Computed values

formula  space group  method  formation energy from the elements [eV per atom]
IrRh2V3  No. 12  HSE06  -0.5
CdHgMg2Se4  No. 6  r²SCAN  -0.9
CrNScV2  No. 123  PET-OMat-S (machine-learned potential)  -0.3
Ag2BrCl5Na4  No. 65  mBEEF  -1.6